Within DFT-r2SCAN, an O atom (bonded to 3 Ga at 1.86 to 1.88 Å) (the lower in coupling of 2 such) in amorphous InGaZnO_x (In/Ga/Zn molar ratio 1/4/1) (defect-free, melt-quenched sample 4) (remark: such values missed their lab check; a learned potential made the glass) is found to have a ¹⁷O quadrupolar coupling constant C_Q of 4.84 MHz and an asymmetry parameter of the nuclear quadrupole interaction of 0.53. An O atom (bonded to 1 In and 3 Zn at 1.94 to 2.33 Å) in amorphous In-Zn-O with In:Zn = 1:5 (defect-free, melt-quenched sample 6) was studied in HSE06 on r²SCAN geometries (remark: such values missed their lab check; a learned potential made the glass), where its ¹⁷O quadrupolar coupling constant C_Q equals -2.56 MHz. An O atom (bonded to 1 In and 2 Ga; 2.64 Å from the defect) at interstitial H (charge -1; as H on metal; nearest metals Ga at 1.6 Å, In at 1.9 Å, Ga at 2.9 Å, In at 3.3 Å and Ga at 3.4 Å) in amorphous InGaZnO_x (In/Ga/Zn molar ratio 2/3/1) was studied in LAK on r²SCAN geometries (remark: such values missed their lab check; a learned potential made the glass; usually not the lowest form at this charge; includes a lasting rearrangement of the glass; the sign means little, as η is near 1), where its ¹⁷O quadrupolar coupling constant C_Q equals -6.25 MHz. Within LAK on r²SCAN geometries, an O atom (bonded to 1 In, 1 Ga and 2 Zn; 3.04 Å from the defect) at an O vacancy with one H 3.9 Å away (charge -1; as H on metal; the missing O was bonded to 1 Ga and 3 Zn; the metals nearest to the vacant site are Ga at 1.6 Å, Zn at 1.6 Å, Ga at 2.0 Å, Ga at 3.2 Å and Ga at 3.3 Å) in amorphous InGaZnO_x (In/Ga/Zn molar ratio 1/3/2) (remark: such values missed their lab check; a learned potential made the glass; it may ionize in a larger cell; metals trap two of the electrons, and in HSE06 such forms are almost never as stable as charge +1) is found to have a ¹⁷O quadrupolar coupling constant C_Q of -2.70 MHz. An O atom (bonded to 2 In and 2 Zn at 1.96 to 2.15 Å) in amorphous In-Zn-O with In:Zn = 1:2 (defect-free, melt-quenched sample 4) was studied in HSE06 on r²SCAN geometries (remark: such values missed their lab check; a learned potential made the glass), where its ¹⁷O quadrupolar coupling constant C_Q equals -2.18 MHz. Within HSE06 on r²SCAN geometries, an O atom (bonded to 2 Ga and 1 Zn; 3.40 Å from the defect) at interstitial H (charge -1; as H on metal; nearest metals Ga at 1.6 Å, Ga at 2.6 Å, Ga at 2.7 Å, Ga at 2.8 Å and Zn at 2.9 Å) in amorphous Ga-Zn-O with Ga:Zn = 5:1 (remark: such values missed their lab check; a learned potential made the glass; usually not the lowest form at this charge) is found to have a ¹⁷O quadrupolar coupling constant C_Q of 6.10 MHz. An O atom (bonded to 4 In; 3.84 Å from the defect) at an O vacancy (charge +2; the missing O was bonded to 4 In; nearest metals In at 2.3 Å, In at 2.7 Å, In at 2.7 Å, In at 2.9 Å and In at 3.5 Å) in amorphous In-Zn oxide (In:Zn = 5:1) was studied in HSE06 on r²SCAN geometries (remark: such values missed their lab check; a learned potential made the glass; includes a lasting rearrangement of the glass), where its ¹⁷O quadrupolar coupling constant C_Q equals 0.74 MHz. Within LAK on r²SCAN geometries, an O atom (bonded to 3 In; 3.11 Å from the defect) at an O vacancy with one H 2.8 Å away (charge -1; as H on metal; the missing O was bonded to 4 In; the metals nearest to the vacant site are In at 1.8 Å, In at 2.1 Å, In at 2.1 Å, In at 2.6 Å and In at 3.7 Å) in In2O3 in the amorphous phase (remark: such values missed their lab check; a learned potential made the glass; it may ionize in a larger cell; metals trap two of the electrons, and in HSE06 such forms are almost never as stable as charge +1) is found to have a ¹⁷O quadrupolar coupling constant C_Q of 5.42 MHz. An O atom (bonded to 3 Ga; to 2 Ga without the defect; 2.38 Å from the defect) at interstitial H (charge -1; as H on metal; nearest metals Ga at 1.5 Å, Ga at 2.2 Å, Ga at 2.7 Å, Ga at 2.8 Å and Ga at 2.9 Å) in amorphous Ga2O3 was studied in DFT-r2SCAN (remark: such values missed their lab check; a learned potential made the glass; usually not the lowest form at this charge), where its ¹⁷O quadrupolar coupling constant C_Q equals 3.52 MHz and its asymmetry parameter of the nuclear quadrupole interaction equals 0.52. Within LAK on r²SCAN geometries, an O atom (bonded to 3 In and 1 Zn; 3.27 Å from the defect) at an O vacancy (charge 0; the missing O was bonded to 2 In and 2 Zn; nearest metals Zn at 1.4 Å, In at 1.8 Å, Zn at 1.9 Å, In at 2.5 Å and In at 3.5 Å) in amorphous InGaZnO_x (In/Ga/Zn molar ratio 2/1/3) (remark: such values missed their lab check; a learned potential made the glass) is found to have a ¹⁷O quadrupolar coupling constant C_Q of 1.23 MHz. Within HSE06 on r²SCAN geometries, an O atom (of a hydroxyl; neighbours In at 2.14 Å (which has 5 O), In at 2.20 Å (6 O); H at 0.977 Å; 0.98 Å from the defect) at interstitial H (charge +1; as a hydroxyl; nearest metals In at 2.6 Å, Ga at 2.7 Å, In at 2.7 Å, In at 3.3 Å and In at 3.4 Å) in amorphous In-Ga-Zn oxide (In:Ga:Zn = 10:1:1) (remark: such values missed their lab check; a learned potential made the glass; includes a lasting rearrangement of the glass) is found to have a ¹⁷O quadrupolar coupling constant C_Q of 7.50 MHz and an asymmetry parameter of the nuclear quadrupole interaction of 0.55. Within DFT-r2SCAN, an O atom (bonded to 1 In, 1 Ga and 1 Zn; 2.97 Å from the defect) at an O vacancy holding two H (charge 0; as two H on metals; the missing O was bonded to 1 In, 1 Ga and 2 Zn; nearest metals In at 2.1 Å, Zn at 2.1 Å, Zn at 2.1 Å, Ga at 2.5 Å and Zn at 3.4 Å) in amorphous In-Ga-Zn oxide (In:Ga:Zn = 1:1:2) (remark: such values missed their lab check; a learned potential made the glass) is found to have a ¹⁷O quadrupolar coupling constant C_Q of 6.00 MHz and an asymmetry parameter of the nuclear quadrupole interaction of 0.45. An O atom (bonded to 3 In and 1 Zn at 2.00 to 2.25 Å) in amorphous In-Zn-O with In:Zn = 1:1 (defect-free, melt-quenched sample 5) was studied in DFT-r2SCAN (remark: such values missed their lab check; a learned potential made the glass), where its ¹⁷O quadrupolar coupling constant C_Q equals -2.69 MHz and its asymmetry parameter of the nuclear quadrupole interaction equals 0.30. Within DFT-r2SCAN, an O atom (bonded to 4 In and 1 Zn; 2.76 Å from the defect) at an O vacancy holding one H (charge +1; as H on metal; the missing O was bonded to 2 In and 2 Zn; nearest metals Zn at 1.8 Å, In at 2.2 Å, In at 2.2 Å, Zn at 2.9 Å and Zn at 3.5 Å) in amorphous InGaZnO_x (In/Ga/Zn molar ratio 5/1/3) (remark: such values missed their lab check; a learned potential made the glass) is found to have a ¹⁷O quadrupolar coupling constant C_Q of 3.86 MHz and an asymmetry parameter of the nuclear quadrupole interaction of 0.24. An O atom (bonded to 2 In and 2 Ga at 1.92 to 2.52 Å) in amorphous InGaZnO_x (In/Ga/Zn molar ratio 1/2/1) (defect-free, melt-quenched sample 8) was studied in HSE06 on r²SCAN geometries (remark: such values missed their lab check; a learned potential made the glass), where its ¹⁷O quadrupolar coupling constant C_Q equals -4.13 MHz. Within DFT-r2SCAN, an O atom (bonded to 3 In and 1 Ga at 2.04 to 2.36 Å) in amorphous phase of InGaZnO4 (3 K/ps quench) (defect-free, melt-quenched sample 6) (remark: such values missed their lab check; a learned potential made the glass) is found to have a ¹⁷O quadrupolar coupling constant C_Q of 1.33 MHz and an asymmetry parameter of the nuclear quadrupole interaction of 0.66. Within LAK on r²SCAN geometries, an O atom (bonded to 1 In and 2 Ga; to 3 In and 1 Ga without the defect; 3.45 Å from the defect) at an O vacancy holding two H (charge 0; as two H on metals; the missing O was bonded to 2 In and 2 Ga; nearest metals Ga at 1.6 Å, Ga at 1.9 Å, In at 2.9 Å, In at 3.4 Å and In at 3.5 Å) in amorphous In-Ga-Zn oxide (In:Ga:Zn = 3:2:1) (remark: such values missed their lab check; a learned potential made the glass; includes a lasting rearrangement of the glass) is found to have a ¹⁷O quadrupolar coupling constant C_Q of 3.79 MHz. An O atom (bonded to 2 In and 1 Zn; 3.20 Å from the defect) at an O vacancy (charge +2; the missing O was bonded to 4 Zn; nearest metals Zn at 1.8 Å, Zn at 1.9 Å, Zn at 2.0 Å, Zn at 2.1 Å and Zn at 3.0 Å) in amorphous In-Zn-O with In:Zn = 1:3 was studied in HSE06 on r²SCAN geometries (remark: such values missed their lab check; a learned potential made the glass), where its ¹⁷O quadrupolar coupling constant C_Q equals 5.41 MHz. Within DFT-r2SCAN, an O atom (bonded to 3 Ga; 2.88 Å from the defect) at an O vacancy (charge 0; the missing O was bonded to 2 Ga and 1 Zn; nearest metals Ga at 1.4 Å, Ga at 1.6 Å, Zn at 2.4 Å, Ga at 3.1 Å and Ga at 3.3 Å) in amorphous Ga-Zn oxide (Ga:Zn = 2:1) (remark: such values missed their lab check; a learned potential made the glass) is found to have a ¹⁷O quadrupolar coupling constant C_Q of 6.11 MHz and an asymmetry parameter of the nuclear quadrupole interaction of 0.28. An O atom (bonded to 1 In and 2 Ga; 2.60 Å from the defect) at an O vacancy with one H 3.7 Å away (charge -1; as H on metal; the missing O was bonded to 1 In, 1 Ga and 2 Zn; the metals nearest to the vacant site are Zn at 1.6 Å, In at 2.0 Å, In at 2.2 Å, Zn at 2.3 Å and Ga at 3.0 Å) in amorphous InGaZnO_x (In/Ga/Zn molar ratio 4/2/3) was studied in LAK on r²SCAN geometries (remark: such values missed their lab check; a learned potential made the glass; it may ionize in a larger cell; metals trap two of the electrons, and in HSE06 such forms are almost never as stable as charge +1), where its ¹⁷O quadrupolar coupling constant C_Q equals 4.77 MHz. An O atom (bonded to 1 Ga and 3 Zn at 1.87 to 2.03 Å) in amorphous InGaZnO_x (In/Ga/Zn molar ratio 1/3/6) (defect-free, melt-quenched sample 8) was studied in DFT-r2SCAN (remark: such values missed their lab check; a learned potential made the glass), where its ¹⁷O quadrupolar coupling constant C_Q equals -2.10 MHz and its asymmetry parameter of the nuclear quadrupole interaction equals 0.47. An O atom (bonded to 3 In and 1 Ga; 2.70 Å from the defect) at an O vacancy holding two H (charge +2; as one H on metal and a hydroxyl; the missing O was bonded to 3 In and 1 Ga; nearest metals Ga at 2.0 Å, In at 2.1 Å, In at 2.2 Å, In at 2.4 Å and In at 3.6 Å) in amorphous In-Ga-O with In:Ga = 3:1 was studied in DFT-r2SCAN (remark: such values missed their lab check; a learned potential made the glass), where its ¹⁷O quadrupolar coupling constant C_Q equals -2.18 MHz and its asymmetry parameter of the nuclear quadrupole interaction equals 0.54. Within DFT-r2SCAN, an O atom (bonded to 2 In and 1 Ga; 2.70 Å from the defect) at an O vacancy (charge 0; the missing O was bonded to 3 In; nearest metals In at 1.7 Å, In at 2.0 Å, In at 2.2 Å, In at 3.2 Å and In at 3.3 Å) in amorphous In-Ga-O with In:Ga = 2:1 (remark: such values missed their lab check; a learned potential made the glass) is found to have a ¹⁷O quadrupolar coupling constant C_Q of 5.55 MHz and an asymmetry parameter of the nuclear quadrupole interaction of 0.21. Within DFT-r2SCAN, an O atom (bonded to 1 In and 2 Ga; 3.07 Å from the defect) at an O vacancy (charge +2; the missing O was bonded to 1 In and 2 Ga; nearest metals Ga at 2.2 Å, In at 2.3 Å, Ga at 2.7 Å, Ga at 2.9 Å and Ga at 3.3 Å) in amorphous In-Ga-O with In:Ga = 1:5 (remark: such values missed their lab check; a learned potential made the glass) is found to have a ¹⁷O quadrupolar coupling constant C_Q of 5.75 MHz and an asymmetry parameter of the nuclear quadrupole interaction of 0.15. Within LAK on r²SCAN geometries, an O atom (bonded to 1 Ga and 2 Zn; to 1 Ga and 3 Zn without the defect; 3.20 Å from the defect) at an O vacancy holding one H (charge +1; as H on metal; the missing O was bonded to 4 Zn; nearest metals Zn at 1.7 Å, Zn at 1.9 Å, Zn at 2.1 Å, Zn at 2.4 Å and Zn at 3.4 Å) in amorphous Ga-Zn-O with Ga:Zn = 1:2 (remark: such values missed their lab check; a learned potential made the glass) is found to have a ¹⁷O quadrupolar coupling constant C_Q of 4.45 MHz. An O atom (bonded to 3 In and 1 Ga; 3.05 Å from the defect) at an O vacancy holding two H (charge 0; as two H on metals; the missing O was bonded to 3 In and 1 Zn; nearest metals In at 2.0 Å, Zn at 2.1 Å, In at 2.2 Å, In at 2.3 Å and Zn at 3.6 Å) in amorphous InGaZnO_x (In/Ga/Zn molar ratio 2/1/2) was studied in HSE06 on r²SCAN geometries (remark: such values missed their lab check; a learned potential made the glass), where its ¹⁷O quadrupolar coupling constant C_Q equals -4.14 MHz. Within LAK on r²SCAN geometries, an O atom (bonded to 1 In and 3 Zn; 3.47 Å from the defect) at an O vacancy with one H 4.2 Å away (charge -1; as H on metal; the missing O was bonded to 1 In and 3 Zn; the metals nearest to the vacant site are Ga at 1.5 Å, In at 1.8 Å, Zn at 2.5 Å, Zn at 2.6 Å and Zn at 3.3 Å) in amorphous InGaZnO_x (In/Ga/Zn molar ratio 1/1/4) (remark: such values missed their lab check; a learned potential made the glass; metals trap two of the electrons, and in HSE06 such forms are almost never as stable as charge +1) is found to have a ¹⁷O quadrupolar coupling constant C_Q of -1.67 MHz. Within DFT-r2SCAN, an O atom (bonded to 1 Ga and 2 Zn; 3.04 Å from the defect) at interstitial H (charge -1; as H on metal; nearest metals Zn at 1.6 Å, Zn at 1.7 Å, Zn at 2.5 Å, Zn at 3.0 Å and Ga at 3.0 Å) in amorphous Ga-Zn-O with Ga:Zn = 1:5 (remark: such values missed their lab check; a learned potential made the glass; usually not the lowest form at this charge; includes a lasting rearrangement of the glass) is found to have a ¹⁷O quadrupolar coupling constant C_Q of 4.41 MHz and an asymmetry parameter of the nuclear quadrupole interaction of 0.45. An O atom (bonded to 1 In and 3 Ga; 2.90 Å from the defect) at interstitial H (charge +1; as a hydroxyl; nearest metals Ga at 2.4 Å, In at 2.6 Å, Ga at 2.6 Å, In at 2.9 Å and In at 2.9 Å) in amorphous In-Ga-Zn oxide (In:Ga:Zn = 3:1:1) was studied in HSE06 on r²SCAN geometries (remark: such values missed their lab check; a learned potential made the glass), where its ¹⁷O quadrupolar coupling constant C_Q equals 2.97 MHz.